Computed values

Within r2SCAN, a neutral nitrogen-site vacancy (4-fold site) in Li3H3N2 in Pm, No. 6 (32-atom simulation cell) is found to have a total magnetization of the cell of 1 Bohr magnetons and a largest on-site spin moment of 0.136 Bohr magnetons.
Br substituting for Se (4-fold site) in Bi2Se3O10 in C2/c (1 in 6) was studied in PBEsol+D3(BJ), where its total magnetization of the cell equals 0.990 Bohr magnetons and its largest on-site spin moment equals 0.066 Bohr magnetons.
Within TM, a neutral tin-site vacancy in BaSn2O3 in Pnna, No. 52 (24-atom simulation cell) (remark: doubtful) is found to have a total magnetization of the cell of 0.333 Bohr magnetons and a largest on-site spin moment of 0.079 Bohr magnetons.
A neutral rubidium-site vacancy in CsRbCdHgSb2 in P3m1, No. 156 (24-atom simulation cell) was studied in PBEsol (remark: doubtful), where its total magnetization of the cell equals 0.290 Bohr magnetons and its largest on-site spin moment equals 0.027 Bohr magnetons.
Within vdW-DF2, F substituting for O (site 3 of 4) in Bi2Fe4O9 in Pbam (1 in 18) (remark: not the ground state) is found to have a total magnetization of the cell of 27 Bohr magnetons and a largest on-site spin moment of 3.847 Bohr magnetons.
A tellurium atom occupying a sulfur lattice site (2-fold site) in RbFeS2 in C2/m, No. 12 (substituted fraction x = 1/20) was studied in r2SCAN, where its total magnetization of the cell equals 0.000 Bohr magnetons and its largest on-site spin moment equals 3.335 Bohr magnetons.
A neutral H interstitial in In3GaAs4 in R3m (48-atom cell) was studied in HSE06 (remark: doubtful), where its total magnetization of the cell equals 0.000 Bohr magnetons and its largest on-site spin moment equals 0.000 Bohr magnetons.
Within PBEsol, a neutral Rh vacancy (next to 2 Ni and 10 Rh) in Rh7Ni in Fm-3m (32-atom cell) (remark: doubtful) is found to have a total magnetization of the cell of 6.275 Bohr magnetons.
A neutral S vacancy in Be2Hg2STe3 in Pmm2 (32-atom cell) was studied in r2SCAN, where its total magnetization of the cell equals 0.000 Bohr magnetons and its largest on-site spin moment equals 0.000 Bohr magnetons.
Within r2SCAN, a neutral tellurium-site vacancy in Rb2TeN2 in C2/c, No. 15 (30-atom simulation cell) is found to have a total magnetization of the cell of 2 Bohr magnetons and a largest on-site spin moment of 0.096 Bohr magnetons.
A nickel atom occupying a thallium lattice site (site 1 of 2) in RbScTl2Cl6 in R3, No. 146 (substituted fraction x = 1/6) was studied in PBEsol, where its total magnetization of the cell equals 1 Bohr magnetons and its largest on-site spin moment equals 0.890 Bohr magnetons.
Na substituting for Ca in Ca2MoO5 in C2 (1 in 8) was studied in r2SCAN, where its total magnetization of the cell equals 1 Bohr magnetons and its largest on-site spin moment equals 0.515 Bohr magnetons.
Within TASK, an antimony atom occupying a magnesium lattice site in Mg2CdS2Se in Cmc21, No. 36 (substituted fraction x = 1/12) is found to have a total magnetization of the cell of 1 Bohr magnetons and a largest on-site spin moment of 0.348 Bohr magnetons.
Within PBEsol, a substitutional niobium dopant (site 2 of 3) in open-framework silicon (Si24) in Cmcm, No. 63 (substituted fraction x = 1/36) is found to have a total magnetization of the cell of 1 Bohr magnetons and a largest on-site spin moment of 0.533 Bohr magnetons.
Within PBEsol, a neutral hydrogen-site vacancy in K2HF in R-3m, No. 166 (52-atom simulation cell) is found to have a total magnetization of the cell of 1 Bohr magnetons and a largest on-site spin moment of 0.018 Bohr magnetons.
A silver atom occupying an aluminum lattice site in cubic aluminum nitride in F-43m, No. 216 (substituted fraction x = 1/27) was studied in N12, where its total magnetization of the cell equals 2 Bohr magnetons and its largest on-site spin moment equals 0.338 Bohr magnetons.